First-principles data

Calculations on the close-packed ledge of type A, with a fourfold microfacet, on (111)-oriented surfaces of Ir in Fm-3m (vicinal (223), 11.0 Å terraces, step height 1 ML, no reconstruction, avg. over Ir sites with CN = 9 for r_cut = 3.25 Å) with PBEsol yield an outward displacement from the bulk position normal to the vicinal surface of -0.07 Å, an average bond length change relative to bulk of -0.9 % and a mean energy of the filled d states (E_F set to zero) of -3.20 eV.
With r2SCAN ΔSCF on r2SCAN+rVV10 geometries, we obtain for a Zr atom (bonded to 3 N and 5 C) of intact adsorbed ZrCp(NMe2)3 on pristine ruthenium (0001) substrate (surface coverage 0.99 nm⁻²) (remark: not checked against measurements; less sure for a transition metal in a compound) a core-level Zr 3d5/2 binding-energy shift (relative to Zr bonded to 3 N and 5 C in gaseous ZrCp(NMe2)3, after adding the adsorbate-free surface's work function) of 0.08 eV, an initial-state part of the Zr 3d5/2 shift (relative to Zr bonded to 3 N and 5 C in gaseous ZrCp(NMe2)3, after adding the adsorbate-free surface's work function) of 2.62 eV and a final-state (screening) part of the Zr 3d5/2 shift (relative to Zr bonded to 3 N and 5 C in gaseous ZrCp(NMe2)3, after adding the adsorbate-free surface's work function) of -2.54 eV.
With rev-vdW-DF2//r2SCAN+rVV10, we obtain for the reaction Ru(dmbd)(CO)3 → Ru(dmbd)(CO)2* + CO* (dissociative adsorption; dmbd = 2,3-dimethylbutadiene) on clean platinum (111) surface (in-plane supercell area 1.07 nm²) (remark: r2SCAN+rVV10 missed its lab check on barriers; its electronic state is in doubt) a ΔE‡ (from the adsorbed state) of 0.13 eV, a ΔE_TS with reactants at infinite separation as reference of -2.27 eV and a reverse activation energy of 0.72 eV.
Calculations on a Si atom (bonded to 1 O at 1.87 Å and 3 Si at 2.34 to 2.38 Å; 2.5 Å from the defect's centre; 0.8 Å into the Si from the interface) at interstitial H (charge +1; 1.2 Å into the amorphous SiO2 from the interface) in a stack of SiO2 on Si(110) with r2SCAN ΔSCF on HSE06 geometries (remark: atoms' shifts narrowly missed their lab check; one small model of the interface; the frozen core made Si's shifts 12% too large in test molecules) yield a Si 2p CLS vs. the average BE inside defect-free Si of 1.64 eV.
With r2SCAN, we obtain for ZrO2 + 3.12 at.% Ca + 6.25 at.% Ta (cation basis), orthorhombic Pbca, antipolar (stress-free, Zr29Ta2CaO64 SQS supercell, one configuration) (remark: not checked against measurements) a calculated bandgap energy (counting any defect levels) of 4.1 eV.
With harmonic transition-state theory on rev-vdW-DF2, we obtain for the reaction Mo(CH2CHCHCH2)* + O* → Mo(CH2CHCCH2)* + OH* on Mo(110) (remark: this method missed its lab check on barriers) a lg(k_f/s⁻¹) at 200 °C, site-normalised, unit coverages of -4.4, a lg(k_f/s⁻¹) at 300 °C, site-normalised, unit coverages of -1.2 and a lg(k_f/s⁻¹) at 400 °C, site-normalised, unit coverages of 1.0.
Calculations on the gas-phase dissociative electron attachment e⁻ + Mg(NHMe)2 → Mg(NHMe) + NHMe⁻ with r2SCAN-D4//ωB97X-D3(BJ) (remark: not checked against measurements) yield a thermochemical onset at 0 K of 2.62 eV.
Calculations on a C atom (in C8H18MoN2; bonded to 3 H and C; one of 6 alike) of the adsorbed product of the step O-H* + O-Mo(NtBu)2(NMe2)* → (O)2Mo(NtBu)2* + HNMe2 (earlier: Mo(NtBu)2(NMe2)2 binds at O-H and loses NMe2 as HNMe2) on a-SiO2 functionalized with OH at 4.1 groups/nm² (surface coverage 0.69 nm⁻²) with r2SCAN+rVV10 (remark: one small patch, and a learned potential made the glass; the surface is metastable, as it has a lower form; the product may have lower forms) yield a length of the C–H bond of 1.09 Å, an interatomic distance between bonded C atoms of 1.53 Å and a vertical position with respect to the top non-H surface atom prior to adsorption of 0.9 Å.
Calculations on the reaction CH3NCH2* → CH3NCH* + H* on Si-terminated NiSi2(111) with r2SCAN+rVV10//rev-vdW-DF2 (remark: not checked against measurements) yield a Δ_rE for separately adsorbed species of 0.26 eV.
With DD-r2SCAN, we obtain for the oxygen vacancy (V_{O}) in monoclinic Ga2O3 (at the O site with 3 Ga neighbors (average distance 1.91 Å), spin moment 0 μB in the +2 charge state and 1 μB in the +1 charge state, with the +2 charge state in a metastable structure) (remark: one charge is never the lowest (negative U)) a ΔQ in the one-dimensional configuration coordinate diagram (+2/+1) of 8.62 amu^½ Å and a peak atomic displacement for the +2/+1 charge-state pair of 0.97 Å.
With rev-vdW-DF2, we obtain for an ordered monolayer of the phosphonic acid C10H6F17O3P (R-PO(OH)2 → RPO3H* + ½ H2, R = 1H,1H,2H,2H-perfluorodecyl) on pristine (110) facet of Ta (coverage 3.72 molecules nm⁻², 2 per surface cell) (remark: not checked against measurements) a grafting energy per molecule from the vapour onto the ungrafted surface (favourable when negative) of -3.50 eV, an areal reaction energy ΔE/A (uncoated surface and gas as reference, ΔE < 0 favorable) of -13.0 eV/nm² and a work function of the unfunctionalized surface of 5.06 eV.
With r2SCAN+rVV10, we obtain for the reaction O-H* + Si(nPr)(OMe)3 → O-Si(nPr)(OMe)2* + MeOH (Si(nPr)(OMe)3 = trimethoxy(propyl)silane) on native oxide of tungsten, modeled as amorphous WO3 with 4.1 OH per nm² (in-plane cell area 1.46 nm²) (remark: not checked against measurements; one patch of a glass that a learned potential made) a reaction energy before product desorption, relative to the separated reactants of -1.75 eV, an energy of the separated products relative to the separated reactants of -0.79 eV, an overall energy change from isolated reactants to isolated products (with annealing of the surface) of -0.96 eV and a reaction energy for desorption of the gaseous product of 0.96 eV.